compound & space group & method & result \\
\hline
Mg$_{4}$TeSe$_{3}$ & R-3m, #166 & r2SCAN+rVV10 & ρ$_{calc}$ 4.42 g cm⁻³; decomposition energy ΔE$_{d}$ (compound minus competing phases) 34 meV atom⁻¹; E$_{coh}$ per atom 3.56 eV/atom \\
Au2SiTeS2 & Fmmm & DD-RSH-CAM with spin-orbit coupling & theoretical band gap 1.93 eV \\